Calculated properties

RPBE on r2SCAN geometries predicts that interstitial Ir in MoC (space group P-6m2) (remark: not checked against measurements; it pushes an atom of C off its site) has an Ir defect formation energy (reference: elemental bulk Ir) of 9.24 eV.